When tetragonal Pd3Co2Si10 (space group I4/mmm) (lattice parameters set to Co2Ni3Si10 values) is calculated with GGA-PBEsol, the N(E) within ~0.4 eV of EF is 0.151 states/eV per atom.